DFT results

When interfacial F in the Cu(111)/N-TaN(0001) coincidence interface (N-terminated TaN, WC structure type) (areal solute density 1/0.66 nm⁻², commensurate 4:3 surface cells, θ = 30°, ε(TaN) = -0.6%, -0.6%) is calculated with RPBE (remark: the same calculation in r2SCAN missed its lab check; an idealized interface, with no sites tried inside the TaN; the fracture surfaces are metastable), the solute-induced change in the work of separation per solute atom in the Rice-Wang model, solute on the Cu side after fracture (negative = embrittling) is -1.53 eV.
We ran PBEsol on the Cu(111)/bcc Ta(110) CSL heterointerface containing V (area per solute 0.78 nm², surface cell ratio 14:10, relative rotation 10.2°, residual Ta strain 3.1% / -2.7%) (remark: the same calculation in r2SCAN missed its lab check; an idealized interface, with no sites tried inside the Ta; the conductor would break within itself first) and found that its solute-induced change in the work of separation per solute atom in the Rice-Wang model, solute on the Ta side after fracture (negative = embrittling) is 0.84 eV.
We ran PBEsol on W at the coincidence interface of Cu(111) with Ta-terminated trigonal Ta2N(0001) (one solute atom per 0.72 nm², matched at 13:9 surface cells, rotated by 13.9°, Ta2N strained by -1.2% and -1.2%) (remark: the same calculation in r2SCAN missed its lab check; an idealized interface, with no sites tried inside the Ta2N; the conductor would break within itself first) and found that its solute-induced change in the work of separation per solute atom in the Rice-Wang model, solute on the Cu side after fracture (negative = embrittling) is 0.80 eV.
We ran r2SCAN on Mn_Si at the coincidence-site-lattice interface between Si-terminated CoSi2(111) and N-terminated wurtzite AlN(000-1) (areal solute density 1/1.10 nm⁻², commensurate 9:13 surface cells, θ = 13.9°, ε(AlN) = 0.7%, 0.7%) (remark: this method missed its lab check; an idealized interface, with no sites tried inside the AlN; the conductor would break within itself first) and found that its Δ(2γ_int) per solute atom in the Rice-Wang model, solute on the CoSi2 fracture surface (negative = embrittling) is 0.44 eV and its change in Griffith work of interfacial separation due to the solute, per unit area, solute on the CoSi2 free surface after cleavage is 0.06 J m⁻².
When W_Co at the Si-terminated CoSi2(111)/Ta-terminated WC-type TaN(0001) coincidence interface (areal solute density 1/0.86 nm⁻², commensurate 7:12 surface cells, θ = 10.9°, ε(TaN) = -2.2%, -2.2%) is calculated with PBEsol (remark: the same calculation in r2SCAN missed its lab check; an idealized interface, with no sites tried inside the TaN; the conductor would break within itself first), the Δ(2γ_int) per solute atom in the Rice-Wang model, solute on the TaN fracture surface (negative = embrittling) is 2.90 eV.
When the Ru(0001)/bcc Ta(110) CSL heterointerface containing Pt (area per solute 0.76 nm², surface cell ratio 6:5, relative rotation 19.5°, residual Ta strain 0.2% / -1.8%) is calculated with r2SCAN (remark: this method missed its lab check; an idealized interface, with no sites tried inside the Ta; the conductor would break within itself first), the solute-induced change in the work of separation per solute atom in the Rice-Wang model, solute on the Ru side after fracture (negative = embrittling) is -0.21 eV and the work of separation with solute minus that without, per area (solute on the Ru side of the fracture) is -0.04 J m⁻².
We ran r2SCAN on C substituting for Si at the tetragonal MoSi2(110)/Ta-terminated WC-type TaN(0001) coincidence interface (areal solute density 1/0.71 nm⁻², commensurate 4:9 surface cells, θ = 0.1°, ε(TaN) = 2.8%, 2.5%) (remark: this method missed its lab check; an idealized interface, with no sites tried inside the TaN; the host has moments that may be an artifact; the conductor would break within itself first) and found that its Δ(2γ_int) per solute atom in the Rice-Wang model, solute on the TaN fracture surface (negative = embrittling) is -0.95 eV and its change in Griffith work of interfacial separation due to the solute, per unit area, solute on the TaN free surface after cleavage is -0.21 J m⁻².
We ran RPBE on Zr at the fcc Rh Σ5 (310)[001] symmetric tilt GB (0.91 nm² per solute atom) (remark: only its sign in r2SCAN was checked against measurements) and found that its Rice-Wang change in work of separation per solute atom, solute left in its as-cleaved position (negative if embrittling) is 0.59 eV.